Calculated properties

Compound & Space group & Case & Functional & Ionization potential (IP) [eV] \\
\hline
AgHF2 & R-3m & (10-10) surface, 8.9 Å film & LDA & 6.72 \\